Simulation summary

| crystal | space group | system | theory | highest power factor normalised by the relaxation time at 300 K [×10¹⁰ W/(m K² s)] | highest power factor normalised by the relaxation time at 600 K [×10¹⁰ W/(m K² s)] | highest power factor normalised by the relaxation time at 900 K [×10¹⁰ W/(m K² s)] |
|---|---|---|---|---|---|---|
| SrCa<sub>3</sub>O<sub>4</sub> | Pm-3m, No. 221 | mobile holes (h⁺) | HSE06 + spin-orbit coupling | 31 | 80 | 110 |